First-principles data

According to r²SCAN, Ba2EuB2O6 (C2/m) has a modulus of elasticity in shear of 35 GPa and a Young's modulus of elasticity of 92 GPa.
According to r²SCAN, CsScS2O8 (P-3m1) has an atomic volume of 17.1 Å³/atom.
According to r2SCAN+rVV10, TlNdSb2 (Pmmn) (non-spin-polarized) has an atomic volume of 31.1 Å³/atom.
According to PBE, InNi4Ca (F-43m) has a theoretical density of 7.36 g/cc, an energy relative to the most stable decomposition products of -13 meV atom⁻¹, a cohesion energy of 4.08 eV atom⁻¹ and an electronic DOS g(EF) of 0.76 per eV per atom.
According to r²SCAN, K2Si2O5 (Cccm) has a theoretical density of 2.39 g/cc, an energy relative to the most stable decomposition products of 36 meV atom⁻¹ and a cohesion energy of 5.50 eV atom⁻¹. When K2Si2O5 (phase not stated) is measured, the density is 2.456 g/cm³ (298 K).
At the r2SCAN+rVV10 level, WTe2 (P-3m1) shows an atomic volume of 26.0 Å³/atom.
At the r2SCAN+rVV10 level, Al2Be2S5 (C2/c) shows an E_form of -1.14 eV atom⁻¹.
At the PBE level, KAu (Pnma) shows a theoretical density of 5.78 g/cc, an energy relative to the most stable decomposition products of -27 meV atom⁻¹ and a cohesion energy of 2.28 eV atom⁻¹.
According to r²SCAN, La2ZnGe (Amm2) has a theoretical density of 6.29 g/cc and a cohesion energy of 3.98 eV atom⁻¹.
According to r²SCAN, NiAl2S4 (P3m1) has a largest atom-resolved magnetic moment of 1.35 μ_B, a magnetization of 0.00 T and a lowest energy among non-FM spin configurations, referenced to FM of -178 meV per magnetic atom.
According to r²SCAN, CsLi3N12 (C2) has an atomic volume of 15.4 Å³/atom.
According to HSE06, GaOHF2 (C2) has a theoretical band gap of 6.12 eV.